Computed values

Ti6PtGa (100) [Pm-3, cubic] by r2SCAN => surface formation energy 2.00 J m⁻²
AlGeTe3 (0001) [P-31m, trigonal] by r²SCAN+rVV10 => surface formation energy 0.13 J m⁻²
nickeline (NiAs) [P63/mmc], (20-21) surface, no spin by r2SCAN => surface formation energy 0.91 J m⁻²
Cs3AsS4 [I-43m], (411) surface by r2SCAN (remark: may be polar) => surface formation energy 0.27 J m⁻²
FeBe3 (100) [Pm-3m, cubic] by r2SCAN => surface formation energy 2.78 J m⁻²
ErCoB [Pnma], (102) surface, no spin by r2SCAN => surface formation energy 1.65 J m⁻²
Rb3AsS4 (rubidium tetrathioarsenate) [I-43m, cubic], (411) surface plane by r2SCAN (remark: may be polar) => surface formation energy 0.33 J m⁻²
Li2SrSiSe4 (100) [I-42m, tetragonal] by r2SCAN => surface formation energy 0.41 J m⁻²
Rb2NaAu7 (010) [Cmmm, orthorhombic] by r2SCAN => surface formation energy 0.51 J m⁻²
Er4AgAl12 (211) [Im-3m, cubic] by r2SCAN => surface formation energy 1.35 J m⁻²
Y3Cu2 (110) [P4/mbm, tetragonal] by r2SCAN => surface formation energy 1.11 J m⁻²
Al2CS (101) [I-42d, tetragonal] by r²SCAN+rVV10 (remark: may be polar) => surface formation energy 2.00 J m⁻²
In2TeS2 (11-20) [R3m, rhombohedral] by r²SCAN+rVV10 => surface formation energy 0.38 J m⁻²
Ag2ZnSiTe4 (110) [I-4, tetragonal] by r2SCAN => surface formation energy 0.42 J m⁻²
La3Ge [P42/n], (101) surface by PBEsol => surface formation energy 0.88 J m⁻²
half-Heusler ZrNiPb (110), NM calculation by r2SCAN => surface formation energy 1.79 J m⁻²
Ta2O3(TeO3)2 (110) [P21/c, monoclinic] by r2SCAN (remark: may be polar) => surface formation energy 0.97 J m⁻²
YFe6Ga6 [Immm], (001) surface by r2SCAN => surface formation energy 1.66 J m⁻²
YGa2 (10-11) [P6/mmm, hexagonal] by r²SCAN+rVV10 => surface formation energy 1.30 J m⁻²
MoIrSi (012) [Pnma, orthorhombic] by r2SCAN => surface formation energy 2.55 J m⁻²
Mn3Co4Al (105) [I4/mmm, tetragonal] by r2SCAN => surface formation energy 2.53 J m⁻²
Cs2Se [Pnma], (102) surface by r2SCAN => surface formation energy 0.22 J m⁻²
Y5Ir3 (11-22) [P63/mcm, hexagonal] by r2SCAN => surface formation energy 1.07 J m⁻²
Hf2NiGa3 (001) [Cm, monoclinic], NM calculation by r2SCAN => surface formation energy 1.73 J m⁻²